NH2/NH-terminated β-Si3N4(0001) (6.0 NH2 nm⁻², 6.0 NH nm⁻²), band of the bend of NH bonded to Hf and Si (one mode per cell) at the reacting site after the step N-H* + HfCp(NMe2)3 → N-Hf(C5H5)(NMe2)2* + HNMe2, slab model with a cell area of 1.5 nm² by PBEsol (remark: not checked against measurements; the product may have lower forms) → infrared intensity (per cell, field normal to the surface) 72 km/mol
H/Ge(110) (H-capped everywhere but the reacting site), band of the S-H stretch of SH bonded to Ge (one mode per cell) at the reacting site after the step H2S(g) → SH* + H* (at two bonded surface atoms (bare Ge and bare Ge)), slab model with a cell area of 1.4 nm² by rev-vdW-DF2 (remark: not checked against measurements; the product may have lower forms) → infrared intensity (per cell, field normal to the surface) 0.2 km/mol
H/Si(110) (H-capped everywhere but the reacting site), band of the symmetric Si-H stretch of SiH3 bonded to Ge (one mode per cell) at the reacting site before the step SiH3* → SiH* + H2(g) (at two bonded surface atoms (Ge-SiH3 and Ge-H)), slab model with a cell area of 1.3 nm² by r²SCAN+rVV10 (remark: not checked against measurements; this method's intensities are noisy on Si and Ge, and weak ones by twofold or more) → infrared intensity (per cell, field normal to the surface) 30 km/mol
OH-terminated α-cristobalite SiO2(101) with 4.9 single Si-OH groups per nm², band of the Si-C stretch of CH3 bonded to Si (mixed with the skeletal bend at Si bonded to C, two N and O; one mode per cell) at the reacting site after the step O-H* + SiMe2(NMe2)2 → O-SiMe(NMe2)2* + CH4, slab model with a cell area of 1.6 nm² by rev-vdW-DF2 (remark: not checked against measurements; the product may have lower forms) → infrared intensity (per cell, field normal to the surface) 0.0 km/mol
clean α-Al2O3(0001) surface, band of the antisymmetric C-H stretch of CH3 bonded to Si (the lower in wavenumber of 2 such; 2 modes per cell) at the reacting site after the step SiMe3(NMe2) → SiMe3* + NMe2*, slab model with a cell area of 1.4 nm² by rev-vdW-DF2 (remark: not checked against measurements; the product may have lower forms) → infrared intensity (per cell, field normal to the surface) 8.0 km/mol
amorphous InGaZnO4 with 6.9 OH per nm², band of the O-H stretch of hydrogen-bonded OH bonded to Ga and In (one mode per cell), 1.2 nm² cell by r²SCAN+rVV10 (remark: not checked against measurements; one small patch, and a learned potential made the glass) → infrared intensity (per cell, field normal to the surface) 9.0 km/mol
hydroxylated (-111)-oriented monoclinic HfO2 surface with 2.3 × 10¹⁴ terminal and 2.3 × 10¹⁴ bridging OH per cm², band of the Zn-C stretch of CH2 bonded to C and Zn (one mode per cell) at the reacting site after the step O-H* + ZnEt2 → O-ZnEt* + C2H6, slab model with a cell area of 1.3 nm² by r²SCAN+rVV10 (remark: not checked against measurements; the product may have lower forms) → infrared intensity (per cell, field normal to the surface) 3.6 km/mol
Si0.5Ge0.5(100)-(2×1) at 1 ML H coverage (one H on each dimer atom), band of the Ge-H stretch of GeH bonded to Ge and two Si (one mode per cell) at the reacting site before the step Si-H* + Hf(NMe2)4 → Si-Hf(NMe2)3* + HNMe2, slab model with a cell area of 1.2 nm² by PBEsol (remark: not checked against measurements; one random arrangement of the alloy) → infrared intensity (per cell, field normal to the surface) 26 km/mol